Formula	Symmetry	System	Theory	Remark	Result
SiP2	Pbam	neutral Si vacancy (site 1 of 2), 48-atom cell	PBE+D3	doubtful: the moment doesn't fit the electron count, so bands are partly filled on this k-mesh	computed gap between filled and empty levels 0.000 eV
PbF4	I4/mmm	sheet, 1 layer	r²SCAN+D3(BJ)	-	computed band gap 3.50 eV
orthorhombic Co1 Ge1 Ni1 Si1(0 1 0) slab	Pmc2₁, #26	t_film = 5.9 Å	PBE	-	density of states within about 0.2 eV of the Fermi level 0.525 states/eV per atom
cubic Cd1 In4 Mg1 S8	F4̄3m, #216	-	HSE06	-	computed widest gap near the Fermi level 2.563 eV; computed gap between filled and empty levels 2.563 eV
tetragonal F6 K1 Mg2 Rb1	P4/mmm, #123	-	PBE+D3(BJ)	-	computed widest gap near the Fermi level 7.282 eV; computed gap between filled and empty levels 7.282 eV
tetragonal La1 O6 Sc2 Y1	I4̄2m, #121	-	PBEsol	-	formation energy -3.54 eV per atom
rhombohedral Cu1 Ga1 S1 Te1(112̄0) slab	R3m, #160	t_film = 7.9 Å	HSE06	-	computed smallest direct gap 2.002 eV
monoclinic In1 N4 Sc1 Y2(0 1 0) slab	Cm, #8	t_film = 5.1 Å	PBE	-	mean distance to the nearest neighbour 2.204 Å; distance between the film's outermost nuclei 3.456 Å; shortest distance between two atoms 1.985 Å
YFeNiPt3	P-6m2	-	SevenNet-0 (machine-learned potential)	-	formation energy -0.55 eV per atom
orthorhombic Lu2 O7 Sc1 Ta1	Ama2, #40	-	PBE	-	electron effective mass 1.19 electron masses
monoclinic Nb1 O14 Sc6 Ta1	C2, #5	-	MACE-MPA-0+D3(BJ) (machine-learned potential)	doubtful: the cell and its end members may not have kept one structure	energy of mixing from Sc3TaO7 and Sc3NbO7 in the C2221 structure -1.345 meV/atom
rhombohedral Al2 As1 P1(112̄0) slab	R3m, #160	t_film = 13.8 Å	revTPSS	-	ionization energy 5.55 eV
columbium carbide	-	(001) film, ~9 Å thick, outermost Nb replaced by Cr	PBEsol	-	computed band gap 0.00 eV
GeSe2	-	neutral Ge vacancy in a sheet, 36-atom cell, Se-rich	PBE	-	formation energy 1.65 eV
β-LiAsSe₂(0 1 0) slab	-	t_film = 10.8 Å	revPBE+D3(BJ)	doubtful: it includes the strain energy of another functional's geometry	surface energy 0.49 J/m²
FeCoB2	Pmc21	(010) surface, 11.7 Å film	PBEsol	-	surface energy 3.52 J/m²
monoclinic Ag3 Bi1 In2 O6	C2/m, #12	-	HSE06	-	computed band gap 2.86 eV
monoclinic Ge1 S2 Sn1(0 1 0) slab	Cm, #8	t_film = 7.8 Å	LDA	-	computed band gap 0.74 eV
marcasite chromium diantimonide(0 1 0) slab	-	t_film = 6.9 Å	PBE	not the ground state	mean distance to the nearest neighbour 2.761 Å; distance between the film's outermost nuclei 5.928 Å; shortest distance between two atoms 2.736 Å
monoclinic Al4 As1 P3	Cm, #8	neutral phosphorus vacancy defect (VP) (site 3 of 3), supercell of 32 atoms	LDA	doubtful	net spin moment of the cell 0.002 μB; largest spin moment on one atom 0.000 μB
rhombohedral S1 Te1 W1	R3m, #160	sheet, 3 monolayers	PBE+D3(BJ)	doubtful	work function 5.77 eV
tetragonal Ge1 O4 Si1	I4₁md, #109	-	LDA	doubtful: it includes the strain energy of another functional's geometry	formation energy -2.60 eV per atom
orthorhombic Ir1 O4 Ti1(0 1 0) slab	Cmmm, #65	t_film = 9.8 Å	PBE	-	work function 5.86 eV
MgHg2	I4/mmm	(110) surface, 8.3 Å film	PBE	-	work function 4.01 eV